Calculations on polar orthorhombic (Pca21) HfO2 with N on 1.56% of the anion sites and F on 1.56% of the anion sites (stress-free, Hf32O62NF cell, single domain, axis 1 the long one and 3 along the polarization as counted from fluorite) with r²SCAN+rVV10 (remark: not checked against measurements) yield a piezoelectric coefficient e33 of -1.27 C/m², a piezoelectric coefficient e31 of -1.53 C/m², a piezoelectric coefficient e32 of -1.40 C/m², a piezoelectric coefficient e15 of -0.24 C/m² and a piezoelectric coefficient e24 of 0.61 C/m².
Calculations on polar orthorhombic (Pca21) ZrO2 with Gd on 6.25% of the cation sites, Ge on 3.12% of the cation sites and compensating vacancies on 1.56% of the O sites (stress-free, one quasi-random Zr29Gd2GeO63 cell, single domain, axis 1 the long one and 3 along the polarization as counted from fluorite) with DFT-PBEsol (remark: not checked against measurements; functionals disagree widely) yield a piezoelectric coefficient e33 of -1.16 C/m².
Calculations on wurtzite Al0.83Sc0.17N with Gd on 8.33% of the cation sites (stress-free, one quasi-random Al36Sc8Gd4N48 cell, single domain) with DFT-r2SCAN (remark: not checked against measurements) yield a piezoelectric coefficient e33 of 2.01 C/m², a piezoelectric coefficient e31 of -0.68 C/m², a piezoelectric coefficient e15 of -0.31 C/m² and an e31,f piezoelectric coefficient of a substrate-clamped film of -1.64 C/m².
Calculations on polar orthorhombic (Pca21) Hf0.5Zr0.5O2 with Si on 6.25% of the cation sites and uncompensated vacancies on 3.12% of the O sites (stress-free, one quasi-random Hf15Zr15Si2O62 cell, single domain, axis 1 the long one and 3 along the polarization as counted from fluorite) with DFT-r2SCAN (remark: not checked against measurements; the polar phase is strongly distorted; functionals disagree widely) yield a piezoelectric coefficient e33 of -1.70 C/m².
Calculations on wurtzite GaN with Sc on 16.7% of the cation sites ((0001) film at +2% biaxial strain, one quasi-random Ga40Sc8N48 cell, single domain) with DFT-r2SCAN (remark: not checked against measurements) yield a piezoelectric coefficient e33 of 1.59 C/m², a piezoelectric coefficient e31 of -0.31 C/m², a piezoelectric coefficient e15 of -0.15 C/m² and an e31,f piezoelectric coefficient of a substrate-clamped film of -0.92 C/m².
Calculations on wurtzite AlN alloyed with Zn and Ti at 25% and 25% of the cation sites, respectively (stress-free, Al₂₄Zn₁₂Ti₁₂N₄₈ SQS supercell, one configuration, monodomain) with DFT (LDA) (remark: not checked against measurements) yield a piezoelectric coefficient e33 of 1.79 C/m², a piezoelectric coefficient e31 of -0.56 C/m², a piezoelectric coefficient e15 of -0.25 C/m² and an e31,f piezoelectric coefficient of a substrate-clamped film of -1.50 C/m².
Calculations on Pca2₁ HfO₂ with 9.38% Ca on cation sites, compensated by vacancies on 4.69% of O sites (cell and ions relaxed to zero stress, single Hf₂₉Ca₃O₆₁ SQS cell, single-domain state, 1 along the long axis, 3 along P measured from the fluorite phase) with DFT-PBEsol (remark: not checked against measurements; the polar phase is strongly distorted; a more distorted form of the stress-free polar phase is lower) yield a piezoelectric coefficient e33 of -0.33 C/m², a piezoelectric coefficient e31 of 0.45 C/m², a piezoelectric coefficient e32 of -1.10 C/m², a piezoelectric coefficient e15 of 0.32 C/m² and a piezoelectric coefficient e24 of 0.57 C/m².
With r²SCAN+rVV10, we obtain for Al,Ge-codoped polar orthorhombic (Pca2_1) HfO₂ with Al on 12.5% and Ge on 6.25% of the cation sites and compensating vacancies on 3.12% of the O sites (cell and ions relaxed to zero stress, single Hf₂₆Al₄Ge₂O₆₂ SQS cell, single-domain state, 1 along the long axis, 3 along P measured from the fluorite phase) (remark: not checked against measurements; the polar phase is strongly distorted) a piezoelectric coefficient e33 of -1.12 C/m², a piezoelectric coefficient e31 of -1.18 C/m², a piezoelectric coefficient e32 of -1.10 C/m², a piezoelectric coefficient e15 of -0.52 C/m² and a piezoelectric coefficient e24 of 0.24 C/m².